First-principles data

Si-I, substitutional Sb next to N at an interstitial site, charge +1, spin 1/2, about Cs symmetry, nucleus: Si with 4 Si at 2.36 to 2.37 Å, 9.54 Å from the atom with the most spin; r²SCAN on HSE06 geometries (remark: sensitive to the k-mesh; the isotropic part lacks core polarization); isotropic part of the ²⁹Si hyperfine tensor: -11.1 MHz; ²⁹Si anisotropic HFCC A_aniso (A∥ = A_iso + 2A_aniso): -1.27 MHz